DFT results

When Ba2LaTaO6 (space group R-3) is calculated with HSEsol+SOC, the computed minimum direct energy gap is 5.212 eV. We ran TM on IrPt (space group #129) (in the unit cell of FePt) and found that its near-Fermi-level density of states (DOS, window half-width ≈ 0.2 eV) is 1.062 states/eV per atom and its mean magnitude of the group velocity on the Fermi surface is 4.680 10⁵ m/s. When LaLuZrGa₂ (space group #119) (under 8 GPa pressure) is calculated with r2SCAN, the near-Fermi-level density of states (DOS, window half-width ≈ 0.2 eV) is 0.907 states/eV per atom. We ran GAM on TaPt₂ (space group #139) and found that its frequency of the lowest Γ-point optical mode (negative values denote imaginary frequencies) is 135.0 cm⁻¹.